crystal  space group  method  remark  mean electron mass [m_e]
InGa3Al2Sb6  Pmm2, #25  DFT (LDA)  doubtful: the gap is so narrow that the bands may be inverted  0.03
Al4O4I3Br  Cm  HSE06+D3(BJ)  -  0.54
B3N2P  I-4m2, #119  DFT-r2SCAN  -  0.43
TiSi4C5  I-4, #82  DFT-PBEsol  -  0.93